DFT results

amorphous Si0.43C0.4O0.09H0.08 (ρ = 2.671 g/cm³); r2SCAN+rVV10 (remark: a learned potential made the glass); Young's modulus 237 GPa; mean bond length 1.888 Å; formation energy -0.279 eV/atom; pressure -7.1 GPa
amorphous C82B10H8 at 2.268 g/cm³; r2SCAN+rVV10 (remark: a learned potential made the glass); Young's modulus 287 GPa; mean coordination 3.24; mean bond length 1.477 Å; formation energy 0.442 eV/atom; pressure 1.1 GPa
amorphous C-H-Si-N (22 at.% H, 9 at.% Si and 6 at.% N, balance C, ρ = 2.760 g/cm³); r2SCAN+rVV10 (remark: a learned potential made the glass); Young's modulus 354 GPa; mean coordination 3.60; mean bond length 1.580 Å; formation energy 0.264 eV/atom; pressure 18 GPa
amorphous C49Si35N16 at 2.372 g/cm³; r2SCAN+rVV10 (remark: a learned potential made the glass); Young's modulus 183 GPa; mean coordination 3.38; mean bond length 1.770 Å; formation energy 0.139 eV/atom; pressure -4.9 GPa
amorphous H-Si-C (35 at.% Si and 28 at.% C, balance H, ρ = 2.169 g/cm³); r2SCAN+rVV10 (remark: a learned potential made the glass); Young's modulus 124 GPa; mean bond length 1.919 Å; formation energy 0.0266 eV/atom; pressure 0.055 GPa
amorphous Si–B–C–N (6 at.% Si, 57 at.% B, 21 at.% C and 16 at.% N, ρ = 3.055 g/cm³); r2SCAN+rVV10 (remark: a learned potential made the glass); Young's modulus 476 GPa; mean coordination 4.60; mean bond length 1.677 Å; formation energy -0.00144 eV/atom; pressure 18 GPa
amorphous B35C30H25Si10 at 1.457 g/cm³; r2SCAN+rVV10 (remark: a learned potential made the glass); Young's modulus 75.9 GPa; mean bond length 1.708 Å; formation energy 0.193 eV/atom; pressure -1.8 GPa
amorphous N-B-H-Si (28 at.% B, 22 at.% H and 19 at.% Si, balance N, ρ = 2.561 g/cm³); r2SCAN+rVV10 (remark: a learned potential made the glass); Young's modulus 203 GPa; mean bond length 1.685 Å; formation energy -0.484 eV/atom; pressure 8.9 GPa
amorphous Si-N-C-H (31 at.% N, 10 at.% C and 9 at.% H, balance Si, ρ = 2.604 g/cm³); r2SCAN+rVV10 (remark: a learned potential made the glass); Young's modulus 190 GPa; mean bond length 1.912 Å; formation energy -0.459 eV/atom; pressure -3.3 GPa
amorphous B0.44C0.56 (ρ = 2.501 g/cm³); r2SCAN+rVV10 (remark: a learned potential made the glass); Young's modulus 342 GPa; mean coordination 3.79; mean bond length 1.592 Å; formation energy 0.400 eV/atom; pressure 1.9 GPa
amorphous N-Si-B-H (30 at.% Si, 15 at.% B and 15 at.% H, balance N, ρ = 2.541 g/cm³); r2SCAN+rVV10 (remark: a learned potential made the glass); Young's modulus 180 GPa; mean bond length 1.719 Å; formation energy -0.716 eV/atom; pressure 1.1 GPa
amorphous Si-C-H (17 at.% C and 6 at.% H, balance Si, ρ = 2.420 g/cm³); r2SCAN+rVV10 (remark: a learned potential made the glass); Young's modulus 141 GPa; mean bond length 2.203 Å; formation energy 0.234 eV/atom; pressure -1.2 GPa
amorphous C53N27Si20 at 3.070 g/cm³; r2SCAN+rVV10 (remark: a learned potential made the glass); Young's modulus 356 GPa; mean coordination 3.40; mean bond length 1.601 Å; formation energy -0.0427 eV/atom; pressure 11 GPa
amorphous Si64H30N6 at 2.162 g/cm³; r2SCAN+rVV10 (remark: a learned potential made the glass); Young's modulus 83.6 GPa; mean coordination 3.92; mean bond length 2.251 Å; formation energy 0.0944 eV/atom; pressure 3.6 GPa
amorphous B59N30H11 at 1.821 g/cm³; r2SCAN+rVV10 (remark: a learned potential made the glass); Young's modulus 137 GPa; mean coordination 3.76; mean bond length 1.595 Å; formation energy -0.486 eV/atom; pressure -0.98 GPa
amorphous B50C50 at 2.507 g/cm³; r2SCAN+rVV10 (remark: a learned potential made the glass); Young's modulus 334 GPa; mean coordination 4.04; mean bond length 1.620 Å; formation energy 0.368 eV/atom; pressure 3.1 GPa